{"formula": "HfTe", "sg": "P4/nmm, #129", "case": "two-dimensional (2D) nanosheet, 1 layer thick", "xc": "r2SCAN", "remark": "doubtful: it includes the strain energy of another functional's geometry", "ΔHf [eV/atom]": -0.7}
{"formula": "Mg7Pd2Ag", "sg": "P3m1", "xc": "optPBE-vdW", "remark": "doubtful: it includes the strain energy of another functional's geometry", "ΔHf [eV/atom]": -0.3}